DFT results

Mn2CaF6 in P42/mnm, No. 136, T/K = 300 by r2SCAN+U => frequency below which heat is carried in 100 nm grains (50%) 88 cm-1, frequency below which heat is carried in 100 nm grains (90%) 212 cm-1
Cr4GaAgS8 in F-43m, No. 216 by r2SCAN (remark: without LO-TO splitting) => highest zone-center phonon frequency 402 cm⁻¹
barium pyroselenite in P21/c, No. 14 by r2SCAN => rms displacement at 298 K (O, a) 0.128 Å, rms displacement at 298 K (O, b) 0.137 Å, rms displacement at 298 K (O, c) 0.130 Å
Sr5P3F in P63/mcm, No. 193 by r2SCAN and r2SCAN+rVV10 (remark: has imaginary modes) => electronic permittivity 6.99, ionic permittivity 33.4, refractive index 2.64, birefringence 0.112, reflectance below the gap 0.204, electronic polarisability 36.2 Å³ per formula unit
Ca4OCl6 in P63mc by r2SCAN => nearest neighbours (Ca–O) 2.20 Å, nearest neighbours (Ca–Cl) 2.80 Å
PdMgLa in P-62m, No. 189 by r2SCAN => superconducting temperature at other mu star (0.10) 2.0 K, superconducting temperature at other mu star (0.16) 0.79 K
Al2MgSe4 in I-42m, No. 121 by HSE06 => electronic permittivity 4.97, refractive index 2.23, birefringence 0.073, reflectance below the gap 0.145, electronic polarisability 23.7 Å³ per formula unit
Ba2MgTeO6 in Fm-3m, at 300 K by r2SCAN => frequency below which heat is carried in 100 nm grains (50%) 85 cm-1, frequency below which heat is carried in 100 nm grains (90%) 227 cm-1
In3Pt2NiSc3 in P-62m, No. 189 by r2SCAN => superconducting gap 0.22 meV, gap spread 60 %, London penetration depth 62 nm, coherence length 240 nm, Sommerfeld coefficient with phonon enhancement 26 mJ/(K² mol of formula units), states of both spins at Fermi level 0.78 per eV per atom
GaGdGe2O7 in P21/c, No. 14 by r2SCAN => rms displacement at 298 K (Gd, a) 0.072 Å, rms displacement at 298 K (Gd, b) 0.062 Å, rms displacement at 298 K (Gd, c) 0.069 Å, rms displacement at 298 K (Ga, a) 0.069 Å, rms displacement at 298 K (Ga, b) 0.071 Å, rms displacement at 298 K (Ga, c) 0.061 Å
VAlSc2O6 in R3, No. 146 by r2SCAN+U => vibrational free energy (50 K) 73 meV/atom, vibrational free energy (100 K) 73 meV/atom, vibrational free energy (200 K) 67 meV/atom, vibrational free energy (298 K) 55 meV/atom, vibrational free energy (600 K) -17 meV/atom, vibrational free energy (1000 K) -168 meV/atom
ordered Cd0.5Zn0.5SiP2 in I-4, No. 82 by r2SCAN => powder d 56.5 pm/V, largest d with pump and harmonic polarised alike 77.2 pm/V, Miller ratio 0.088 pm/V